First-principles data

Compound; Symmetry; System; Theory; Remark; Magnetic moment [μB/atom]; measured
nickel; -; ferromagnetic order; LDA; -; 0.6; Ni (Fm-3m): saturation moment per atom = 0.6 μB (bulk)
hexagonal Ni2Ga2O5; #194; -; r²SCAN; -; 0.4; -
FeCo2Te4; C2/m; at 5 GPa; GGA-PBEsol; -; 0.2; -
orthorhombic Cr2PBr2I; #25; -; r2SCAN+rVV10; -; 1.0; -
VSnPtSe6; P3m1; +1% biaxial strain in the (0001) plane; GGA-PBEsol; -; 0.1; -
trigonal Fe3Co10Mn; #156; -; r²SCAN; -; 2.0; -
Re2Co4TlGa; R-3m; -; GGA-PBE; not the ground state; 0.5; -
hexagonal Ti4CrAlN2; #187; +0.5% axial strain in the [0001] direction; r²SCAN; -; 0.4; -
TlMnPO4; P21/c; -; r²SCAN; -; 0.0; -
tetragonal HfRuCrN3; #107; -; LDA; -; 0.4; -
TiVO4; I41md; -; r²SCAN; -; 0.2; -
monoclinic Fe4IrPb7; #8; -; GGA-PBE; -; 0.0; -
orthorhombic CoAg2Cu; #25; -; GGA-PBEsol; -; 0.4; -
trigonal WReS3Te; #156; -; LAK; -; 0.1; -
orthorhombic Ca2CoO3F; #67; -; r²SCAN; -; 0.0; -
rhombohedral Sr2LaRuO6; #148; +3% biaxial (11-20) strain at constant perpendicular cell length; GGA-PBE; -; 0.3; -
tetragonal HfVO4; #109; -; revPBE; -; 0.2; -
monoclinic CsCrP2Se7; #5; +1% axial strain in the [100] direction; LDA; -; 0.3; -
tetragonal Pt2Ni3; #139; -; GGA-PBEsol; -; 0.5; -
tetragonal BFN; #123; -1% equibiaxial strain in (001); GGA-PBEsol; -; 0.4; -
tetragonal Sr2MnFeO6; #123; +1.6% equibiaxial strain in (100); PBE+D2; -; 0.7; -
cubic Ti3Ag; #221; -; GGA-PBEsol; doubtful: differences from other cells or methods may come from unequal k-meshes, smearings or other settings; 0.0; -
Fe4Co3Pt; Cmmm; +1% uniaxial strain along [010]; GGA-PBEsol; -; 2.0; -
Sr2HfRuO6; I4/m; -2% biaxial strain in the (100) plane; GGA-PBE; -; 0.2; -